First-principles data

At the PBEsol on HSE06 geometries level, In on Ga's site next to Mn on Ga's site in wurtzite GaN (P63mc) (charge -1, spin 5/2, about Cs symmetry, nucleus: Ga with 4 N at 1.90 to 1.97 Å, 3.17 Å from the atom with the most spin) shows a nuclear quadrupole coupling constant (NQCC) of gallium-69 of -12.3 MHz and a N↑ − N↓ in the atom's Voronoi cell of 0.010 electrons.